DFT results

MACE-MPA-0 (machine-learned potential) gives HfFeRhTl (space group F-43m) a bulk modulus B of 147 GPa. r2SCAN meta-GGA gives Ga$_4$Nb$_3$Ti (space group No. 25) (+3% biaxial strain parallel to (001)) a V/N of 17 Å³ per atom. GFN1-xTB (tight binding) predicts that B$_6$As$_5$Sb (space group No. 8) has a V/N of 14 Å³ per atom. PBEsol+DMFT predicts that Al$_3$Fe$_5$ (space group No. 65) (+1.5% [001] uniaxial strain, lateral dimensions fixed) has a largest local d moment surviving at long times in the paramagnet of 2.095 μ_B and a largest equal-time local magnetic moment of any d shell of 2.462 μ_B.